First-principles data

With PBE0, we obtain for InAl3N4 (space group P-43m) (remark: doubtful: it includes the strain energy of another functional's geometry) a mixing enthalpy with respect to F-43m AlN and F-43m InN of 58.69 meV per atom.